Ga2AlSb3(11-20) surface in P3m1, 4.4 Å film
functional: DFT-PBEsol
remark: doubtful: it includes the strain energy of another functional's geometry
surface energy: 0.51 J/m2

NiFe(11-20) surface in R-3m, 6.3 Å film
functional: DFT-PBE
surface energy: 2.19 J/m2

PdNiSi2(010) surface in P21/m, 8.4 Å film
functional: DFT-r2SCAN
remark: doubtful: it includes the strain energy of another functional's geometry
surface energy: 1.75 J/m2

HfSiO4(100) surface in P-421m, 9.0 Å film
functional: WC
remark: doubtful: it includes the strain energy of another functional's geometry
surface energy: 0.58 J/m2

wurtzite AlP(11-20) surface in P63mc, 5.8 Å film
functional: DFT-PBEsol
surface energy: 0.97 J/m2

CuH in P63mc, (10-10) surface, 4.9 Å film
functional: DFT-PBEsol
surface energy: 0.58 J/m2

Ti2TaW3(11-20) surface in P3m1, 6.7 Å film
functional: DFT-PBEsol
surface energy: 2.83 J/m2

InGaAlAs3(11-20) surface in P3m1, 4.2 Å film
functional: SevenNet-0 (machine-learned potential)
surface energy: 0.38 J/m2